Calculated properties

TiPd2 (I4/mmm), +1% uniaxial strain along [100] by HSE06 (remark: without LO-TO splitting) → highest-frequency Γ mode without LO–TO splitting 216 cm⁻¹
tetragonal CsRbGeBr<sub>4</sub> (I4mm), +1% biaxial strain in the (110) plane by GW (G0W0 from r2SCAN) → calculated band gap 2.28 eV
AgBSnO4 (I-4) by MACE-MPA-0 (machine-learned potential) → lowest q = 0 optical phonon frequency ν<sub>opt</sub> (minus sign if imaginary) 50.45 cm⁻¹
orthorhombic Zr<sub>2</sub>AuAg (Pmmm) by PET-OMat-S (machine-learned potential) (remark: doubtful: it relaxed to a cell whose proportions differ from the given one's by over 8%) → B<sub>0</sub> 107 GPa
rhombohedral CaCd<sub>2</sub>ZnSe<sub>4</sub> (R3m), at 2 GPa by HSE06 → calculated minimum direct band gap 1.835 eV
Cr3Si-type Mo<sub>3</sub>Al by MACE-MPA-0 (machine-learned potential) (remark: without LO-TO splitting) → highest-frequency Γ mode without LO–TO splitting 313 cm⁻¹
ZrPtAl (P-62m) by r²SCAN (remark: doubtful: it relaxed to a cell whose proportions differ from the given one's by over 8%) → DOS near E<sub>F</sub> (about ±0.2 eV) 0.606 states/eV per atom
MoNb2AlC2 (P3m1) by r²SCAN → mass density 7.038 g/cm³, average nearest-neighbor distance 2.278 Å, length of lattice vector a 3.084 Å, lattice constant c 19.06 Å, Mo-site bond distance averaged over the first neighbor shell 2.169 Å
Si-III, -1.5% uniaxial strain along [001] by PBEsol → calculated band gap 0.00 eV; vs measured: unstrained Si (BC8, Ia-3): band gap = 0.03 eV (direct)
tetragonal LaMo<sub>2</sub>Si<sub>2</sub>C (P4/mmm) by HSE12s → DOS near E<sub>F</sub> (about ±0.2 eV) 0.327 states/eV per atom
tetragonal WPtCd (P4/nmm), -3% biaxial strain in the (001) plane by r²SCAN → lattice strain Δd/d<sub>0</sub> of the (001) planes 2.704 %
monoclinic Nb<sub>6</sub>C<sub>2</sub>ON<sub>3</sub> (Cm) by PBEsol → longitudinal acoustic velocity (polycrystalline average) 8.116 km s⁻¹, transverse acoustic velocity v<sub>T</sub> in polycrystalline form 4.633 km s⁻¹, θ<sub>D</sub> from elastic constants 679.6 K
orthorhombic Nb<sub>2</sub>Rh<sub>4</sub>ZnHg (Cmmm) by r²SCAN → atomic volume 15.3 Å³ per atom
Ge2MgS2Te (P3m1) by PBEsol (remark: without LO-TO splitting) → highest-frequency Γ mode without LO–TO splitting 270 cm⁻¹
TlAsTe2 (R3m) by r²SCAN (remark: doubtful) → direction-averaged hole mass m<sub>h</sub> (harmonic mean) 0.679 mₑ
ScIr2Ga (Fm-3m) by PBEsol+SOC → DOS near E<sub>F</sub> (about ±0.2 eV) 0.112 states/eV per atom
Sr2HfO4 (Pbam) by r²SCAN → lowest q = 0 optical phonon frequency ν<sub>opt</sub> (minus sign if imaginary) 59.56 cm⁻¹
monoclinic MgHfSiO<sub>5</sub> (C2/c) by LDA → calculated minimum direct band gap 4.399 eV
tetragonal LaZnSi (P4/nmm) by PBEsol → DOS near E<sub>F</sub> (about ±0.2 eV) 0.926 states/eV per atom, modulus of rigidity (Hill average) 22.75 GPa, aggregate Young's modulus Y (VRH) 60.14 GPa, elastic stiffness constant C<sub>11</sub> 77.69 GPa, elastic stiffness constant C<sub>12</sub> 36.55 GPa, elastic stiffness constant C<sub>13</sub> 47.79 GPa
tetragonal LaSbO<sub>4</sub> (I4<sub>1</sub>/a) by r²SCAN → mass density 6.251 g/cm³, average nearest-neighbor distance 1.992 Å, length of lattice vector a 5.426 Å, lattice constant c 11.72 Å, average nearest-neighbor distance at the 4-coordinate Sb site 1.892 Å
hexagonal Al<sub>2</sub>O<sub>3</sub> (P6<sub>3</sub>/mmc) by LDA → formation energy -3.32 eV/atom; vs measured: Al2O3 (corundum (α), R-3c): formation enthalpy = -399.09 kcal/mol (298 K)
orthorhombic Al<sub>2</sub>STe<sub>2</sub> (Imm2) by PBEsol → lowest q = 0 optical phonon frequency ν<sub>opt</sub> (minus sign if imaginary) 70.53 cm⁻¹, average lattice thermal conductivity at room temperature 6.240 W m⁻¹ K⁻¹, mean κ<sub>lat</sub> of the monoisotopic crystal at room temperature 6.433 W m⁻¹ K⁻¹
LiYTe2 (I41/amd) by PBEsol (remark: doubtful) → orientationally averaged electronic relative permittivity ε<sub>r</sub>,∞ 9.425, long-wavelength index of refraction (isotropic average) 3.070
monoclinic Al<sub>3</sub>Tl<sub>2</sub>P<sub>3</sub>S<sub>3</sub> (Pm) by r²SCAN (remark: doubtful) → direction-averaged hole mass m<sub>h</sub> (harmonic mean) 1.387 mₑ